1. substitutional chlorine impurity (Cl_O) in amorphous In-Ga-Zn-O of composition In:Ga:Zn = 1:1:4, at an O site originally bonded to Zn at 1.94 Å, Zn at 1.99 Å, Zn at 2.01 Å, Zn at 2.02 Å: HISS (remark: a learned potential made the glass; not checked against measurements; one site in one model; may include the glass's own relaxation) (+/-) thermodynamic transition level below the conduction band edge -0.68 eV
2. the reaction C6H6* + O* → cyclo[CCHCHCHCHCH]* + OH* on Mo(110): RPBE//rev-vdW-DF2 energy barrier measured from the isolated adsorbed reactants 1.58 eV